Calculated properties

## cristobalite-like GeSe2 [I-42d], Ni_Ge defect
r2SCAN+rVV10 results
distance from the Ni atom to its nearest neighbour, Se (charge -1): 2.30 Å
displacement of the Ni atom from the lattice site (charge -1): 0.02 Å
distance from the Ni atom to its nearest neighbour, Se (charge -2): 2.36 Å
displacement of the Ni atom from the lattice site (charge -2): 0.23 Å